r2SCAN+U gives triclinic CoZnSr3O6 (space group P-1, No. 2) an effective mass of holes at an angle of 7° to [110] of 1.6 m_e, a hole mass 23° off the c-axis of 6.8 m_e and an effective mass of holes at an angle of 21° to [1−1−1] of 11 m_e.

DFT (r2SCAN) predicts that tetragonal PmCmV2O8 (space group I-4m2, No. 119) has a mh (∥ ab) of 23 m_e and a c-axis hole effective mass of 5.1 m_e.

DFT (r2SCAN) predicts that triclinic Bi2Ba3F12 (space group P1, No. 1) has an effective mass of holes at 7° to the bc-plane normal of 5.7 m_e and an effective mass of holes at 2° to the b-axis of 13 m_e.

r2SCAN+rVV10 predicts that monoclinic C10H8Br2CdI2N2 (space group P2_1/c, No. 14) has a hole mass along the a-axis of 0.30 m_e.

DFT (r2SCAN) gives rhombohedral ZrH2Se (space group R3m, No. 160) a mh (∥ ab) of 0.46 m_e and a c-axis hole effective mass of 1.6 m_e.

r2SCAN+rVV10 gives CsZnPS4 (space group P21/m) an effective mass of holes in the b direction of 0.82 m_e, a hole mass 8° off the c-axis of 2.0 m_e and an effective mass of holes at 8° to the bc-plane normal of 3.6 m_e.

r2SCAN+rVV10 predicts that rhombohedral ZnCaAsBr (space group R-3m, No. 166) has a mh (∥ ab) of 0.48 m_e.

r2SCAN+rVV10 gives triclinic C18H13N3O3 (space group P-1, No. 2) an effective mass of holes at an angle of 6° to [101] of 1.1 m_e, an effective mass of holes at 26° to the a-axis of 3.8 m_e and a hole effective mass at 8° from the normal to the ac plane of 42 m_e.

r2SCAN+rVV10 predicts that monoclinic BiAgGe2Se6 (space group C2/c, No. 15) has an effective mass of holes at 5° to the a-axis of 0.35 m_e, an effective mass of holes in the b direction of 0.88 m_e and a valence-band hole effective mass at an angle of 5° to the reciprocal axis c* of 0.99 m_e.

r2SCAN+rVV10 gives monoclinic YSe2Cl2 (space group C2/m, No. 12) an effective mass of holes at an angle of 2° to [10−1] of 1.9 m_e, a hole effective mass along [101] of 3.5 m_e and an effective mass of holes in the b direction of 12 m_e.

r2SCAN+rVV10 predicts that triclinic C19H17NO3 (space group P-1, No. 2) has an effective mass of holes at 8° to the a-axis of 4.9 m_e, a hole mass 20° off the c-axis of 8.0 m_e and a hole effective mass at 21° from the normal to the ac plane of 21 m_e.

r2SCAN+rVV10 predicts that monoclinic La2HBr3 (space group C2/m, No. 12) has an effective mass of holes in the b direction of 1.1 m_e, a hole mass 2° off the c-axis of 2.1 m_e and an effective mass of holes at 2° to the bc-plane normal of 9.1 m_e.

r2SCAN+rVV10 predicts that triclinic C15H17NO2S (space group P-1, No. 2) has an effective mass of holes at 8° to the bc-plane normal of 15 m_e and an effective mass of holes at an angle of 8° to [011] of 36 m_e.

DFT (r2SCAN) gives rhombohedral PuK2Si2O6 (space group R-3m, No. 166) a mh (∥ ab) of 2.4 m_e and a c-axis hole effective mass of 1.7 m_e.

DFT (r2SCAN) gives BaInNbO5 (space group C2/c) a valence-band hole effective mass at an angle of 6° to the reciprocal axis c* of 2.1 m_e, an effective mass of holes in the b direction of 6.1 m_e and an effective mass of holes at 6° to the a-axis of 6.4 m_e.

r2SCAN+rVV10 gives monoclinic U2CeRb3Se6 (space group C2/m, No. 12) an effective mass of holes in the b direction of 2.5 m_e and a hole mass along the a-axis of 2.5 m_e.

DFT (r2SCAN) gives Gd2S3 (space group Pnma) a c-axis hole effective mass of 1.0 m_e, an effective mass of holes in the b direction of 1.1 m_e and a hole mass along the a-axis of 1.2 m_e.

DFT (r2SCAN) predicts that orthorhombic AlCsH2 (space group Cmcm, No. 63) has a c-axis hole effective mass of 0.12 m_e, a hole mass along the a-axis of 3.3 m_e and an effective mass of holes in the b direction of 6.9 m_e.

r2SCAN+rVV10 gives monoclinic CdCsAsSe3 (space group P2_1/c, No. 14) a valence-band hole effective mass at an angle of 5° to the reciprocal axis c* of 1.2 m_e, an effective mass of holes at 5° to the a-axis of 3.3 m_e and an effective mass of holes in the b direction of 4.9 m_e.

r2SCAN+rVV10 gives Rb2VBrCl6 (space group C2) an effective mass of holes in the b direction of 23 m_e.

DFT (r2SCAN) predicts that tetragonal Zn2RaP2 (space group I4/mmm, No. 139) has a mh (∥ ab) of 0.92 m_e and a c-axis hole effective mass of 0.24 m_e.

r2SCAN+rVV10 gives monoclinic Sn2MgSe4 (space group C2/m, No. 12) an effective mass of holes in the b direction of 0.27 m_e, an effective mass of holes at 9° to the a-axis of 0.78 m_e and a valence-band hole effective mass at an angle of 9° to the reciprocal axis c* of 1.8 m_e.

r2SCAN+rVV10 predicts that MgGe2Br6 (space group C2/m) has a valence-band hole effective mass at an angle of 28° to the reciprocal axis c* of 0.87 m_e, an effective mass of holes in the b direction of 1.8 m_e and an effective mass of holes at an angle of 6° to [10−1] of 2.9 m_e.

DFT (r2SCAN) predicts that ThB2O5 (space group C2/c) has a hole effective mass along [101] of 0.62 m_e, an effective mass of holes in the b direction of 2.6 m_e and an effective mass of holes at an angle of 6° to [10−1] of 6.7 m_e.

DFT (r2SCAN) predicts that monoclinic GaCuAgF6 (space group C2/c, No. 15) has an effective mass of holes at an angle of 8° to [10−1] of 3.8 m_e, an effective mass of holes in the b direction of 6.2 m_e and an effective mass of holes at an angle of 26° to [101] of 33 m_e.

r2SCAN+rVV10 gives monoclinic C4H4O4 (space group Pc, No. 7) an effective mass of holes at an angle of 19° to [101] of 1.3 m_e and an effective mass of holes in the b direction of 1.8 m_e.

r2SCAN+rVV10 gives orthorhombic Sc2BaTe4 (space group Pnma, No. 62) a hole mass along the a-axis of 0.21 m_e, a c-axis hole effective mass of 0.81 m_e and an effective mass of holes in the b direction of 1.4 m_e.

r2SCAN+rVV10 predicts that triclinic C10H13AgO2S2 (space group P-1, No. 2) has a hole mass along the a-axis of 0.72 m_e and a hole effective mass at 12° from the normal to the ac plane of 22 m_e.

DFT (r2SCAN) predicts that orthorhombic EuV2O9I (space group Pbcm, No. 57) has an effective mass of holes in the b direction of 4.1 m_e, a hole mass along the a-axis of 8.9 m_e and a c-axis hole effective mass of 10 m_e.

r2SCAN+rVV10 predicts that triclinic C8H6F3NO (space group P-1, No. 2) has a hole mass along the a-axis of 0.97 m_e.

r2SCAN+U+rVV10 gives trigonal CsGeVCl6 (space group P312, No. 149) a mh (∥ ab) of 2.3 m_e.

DFT (r2SCAN) predicts that orthorhombic LiSH (space group Pmc2_1, No. 26) has a hole mass along the a-axis of 0.57 m_e, a c-axis hole effective mass of 2.1 m_e and an effective mass of holes in the b direction of 2.1 m_e.